Simulation summary

| Crystal | Symmetry | Method | Result |
|---|---|---|---|
| Ag2TcF8 | C2/m | r2SCAN+rVV10 | site moments (Ag) -0.38 μB; site moments (Tc) 1.24 μB |
| Mg$_{2}$Ni$_{2}$RuZn$_{5}$ | #127 | r2SCAN | site moments (Ni) 0.11 μB; site moments (Ru) 0.92 μB |
| CeN$_{2}$PaTe | #107 | r2SCAN | site moments (Ce) 0.85 μB; site moments (Pa) 0.05 μB |
| CuF$_{6}$Os | #163 | r2SCAN+U | site moments (Cu) 0.22 μB; site moments (Os) 1.33 μB; site moments (F) 0.11 μB |
| K$_{4}$Se$_{8}$UY$_{3}$ | #166 | r2SCAN+rVV10 | site moments (U) 2.62 μB |
| NaO$_{6}$PdSr$_{3}$ | #167 | r2SCAN | site moments (Pd) 0.26 μB; site moments (O) 0.11 μB |
| UAm6O12 | R-3 | r2SCAN | site moments (U) 0.94 μB; site moments (Am) 5.24 μB |
| CuHfSc | #12 | r2SCAN | site moments (Sc) 0.24 μB; site moments (Hf) 0.12 μB |
| InCrTaO6 | P42nm | r2SCAN+U | site moments (Cr) 1.78 μB |
| O$_{6}$OsPuRb | #74 | r2SCAN | site moments (Pu) 2.84 μB |
| Co$_{4}$NiPt | #47 | r2SCAN | site moments (Ni) 0.83 μB; site moments (Pt) 0.38 μB |
| Fe$_{4}$Pd$_{5}$ | #139 | r2SCAN | site moments (Fe) 3.29 μB |
| Ir$_{2}$Ni$_{2}$Rh$_{3}$ | #2 | r2SCAN | site moments (Ni) 0.60 μB; site moments (Ir) 0.13 μB |
| Fe$_{2}$NbNi | #123 | r2SCAN | site moments (Nb) -0.67 μB; site moments (Fe) 2.11 μB; site moments (Ni) -0.19 μB |
| Ni$_{5}$Pt$_{4}$ | #139 | r2SCAN | site moments (Pt) 0.34 μB |
| La$_{4}$Mn$_{3}$O$_{12}$Ti | #2 | r2SCAN+U | site moments (Ti) 0.07 μB |